Calculated properties

crystal	case	functional	remark	result
amorphous In-Ga oxide (In:Ga = 2:1)	O atom (bonded to 4 In; to 3 In without the defect; 2.67 Å from the defect) at an O vacancy holding two H (charge 0; as two H on metals; the missing O was bonded to 2 In and 1 Ga; nearest metals Ga at 1.9 Å, In at 2.0 Å, In at 2.1 Å, In at 3.4 Å and In at 3.8 Å)	LAK on r²SCAN geometries	such values missed their lab check; a learned potential made the glass; the structure isn't a minimum in HSE06; includes a lasting rearrangement of the glass	C_Q (e²qQ/h) of ¹⁷O 2.26 MHz
amorphous gallium-zinc oxide (5:1 Ga:Zn)	O atom (bonded to 3 Ga; 3.15 Å from the defect) at interstitial H (charge +1; as a hydroxyl; nearest metals Ga at 2.4 Å, Ga at 2.4 Å, Ga at 2.8 Å, Ga at 3.0 Å and Ga at 3.1 Å)	LAK on r²SCAN geometries	such values missed their lab check; a learned potential made the glass	C_Q (e²qQ/h) of ¹⁷O 4.38 MHz
amorphous In-Ga-Zn oxide (In:Ga:Zn = 3:2:1)	O atom (bonded to 1 Ga and 2 Zn at 1.84 to 1.97 Å), defect-free, quenched sample 8	LAK on r²SCAN geometries	such values missed their lab check; a learned potential made the glass	C_Q (e²qQ/h) of ¹⁷O -4.24 MHz
amorphous 5:1:3 indium-gallium-zinc oxide	O atom (bonded to 1 In, 1 Ga and 2 Zn; 2.56 Å from the defect) at an O vacancy holding one H (charge -1; as H on metal; the missing O was bonded to 2 In and 2 Zn; nearest metals In at 1.6 Å, In at 2.0 Å, Zn at 2.1 Å, Zn at 3.2 Å and Zn at 3.5 Å)	LAK on r²SCAN geometries	such values missed their lab check; a learned potential made the glass; metals trap two of the electrons, and in HSE06 such forms are almost never as stable as charge +1	C_Q (e²qQ/h) of ¹⁷O 2.05 MHz
amorphous gallium-zinc oxide (1:2 Ga:Zn)	O atom (bonded to 2 Ga and 1 Zn; 3.40 Å from the defect) at interstitial H (charge -1; as a hydroxyl; nearest metals Ga at 2.3 Å, Zn at 2.4 Å, Zn at 2.6 Å, Zn at 2.7 Å and Zn at 3.0 Å)	r2SCAN	such values missed their lab check; a learned potential made the glass; metals trap two of the electrons, and in HSE06 such forms are almost never as stable as charge +1; includes a lasting rearrangement of the glass	C_Q (e²qQ/h) of ¹⁷O -4.16 MHz; EFG tensor asymmetry 0.74
amorphous 1:3:2 indium-gallium-zinc oxide	O atom (bonded to 1 Ga and 3 Zn; 3.01 Å from the defect) at an O vacancy with one H 2.1 Å away (charge -1; as H on metal; the missing O was bonded to 1 In, 1 Ga and 1 Zn; the metals nearest to the vacant site are Zn at 1.5 Å, Ga at 1.6 Å, In at 2.4 Å, Ga at 3.1 Å and Zn at 3.3 Å)	HSE06 on r²SCAN geometries	such values missed their lab check; a learned potential made the glass; the structure isn't a minimum in HSE06; metals trap two of the electrons, and in HSE06 such forms are almost never as stable as charge +1	C_Q (e²qQ/h) of ¹⁷O -3.61 MHz
non-crystalline Ga₂O₃	O atom (neighbours Ga at 1.81 Å (which has 4 O), Ga at 1.85 Å (5 O), Ga at 1.96 Å (3 O); 2.5 Å from the defect) at an O vacancy (charge 0; the missing O was bonded to 2 Ga; nearest metals Ga at 1.4 Å, Ga at 1.6 Å, Ga at 2.7 Å, Ga at 3.6 Å and Ga at 3.6 Å)	HSE06 on r²SCAN geometries	such values missed their lab check; a learned potential made the glass	C_Q (e²qQ/h) of ¹⁷O 6.93 MHz; EFG tensor asymmetry 0.38
amorphous In-Zn oxide (In:Zn = 1:3)	O atom (bonded to 2 In and 2 Zn at 1.94 to 2.24 Å), defect-free, quenched sample 5	r²SCAN with semicore states	such values missed their lab check; a learned potential made the glass	C_Q (e²qQ/h) of ¹⁷O -2.70 MHz
amorphous indium-zinc oxide (2:1 In:Zn)	O atom (bonded to 3 In; 3.66 Å from the defect) at interstitial H (charge +1; as a hydroxyl; nearest metals In at 2.7 Å, In at 2.8 Å, Zn at 2.8 Å, In at 2.9 Å and In at 3.1 Å)	LAK on r²SCAN geometries	such values missed their lab check; a learned potential made the glass	C_Q (e²qQ/h) of ¹⁷O 3.73 MHz
amorphous In-Ga-Zn oxide (In:Ga:Zn = 1:2:1)	O atom (bonded to 2 Ga and 1 Zn; 1.76 Å from the defect) at interstitial H (charge +1; as a hydroxyl; nearest metals Ga at 2.4 Å, Ga at 2.8 Å, Ga at 2.8 Å, Zn at 2.8 Å and Ga at 2.9 Å)	LAK on r²SCAN geometries	such values missed their lab check; a learned potential made the glass; includes a lasting rearrangement of the glass; the sign means little, as η is near 1	C_Q (e²qQ/h) of ¹⁷O 3.59 MHz
amorphous gallium-zinc oxide (2:1 Ga:Zn)	O atom (neighbours Ga at 1.79 Å (which has 4 O), Ga at 1.82 Å (5 O); 3.53 Å from the defect) at an O vacancy with one H 3.0 Å away (charge -1; as H on metal; the missing O was bonded to 2 Ga and 2 Zn; the metals nearest to the vacant site are Ga at 1.1 Å, Ga at 1.7 Å, Zn at 2.5 Å, Ga at 3.2 Å and Zn at 3.4 Å)	LAK on r²SCAN geometries	such values missed their lab check; a learned potential made the glass; metals trap two of the electrons; includes a lasting rearrangement of the glass	C_Q (e²qQ/h) of ¹⁷O -4.32 MHz; EFG tensor asymmetry 0.78
amorphous In-Ga oxide (In:Ga = 3:1)	O atom (bonded to 3 In; 2.56 Å from the defect) at interstitial H (charge -1; as H on metal; nearest metals In at 1.8 Å, In at 1.9 Å, Ga at 2.8 Å, In at 3.1 Å and In at 3.4 Å)	LAK on r²SCAN geometries	such values missed their lab check; a learned potential made the glass; usually not the lowest form at this charge	C_Q (e²qQ/h) of ¹⁷O 2.84 MHz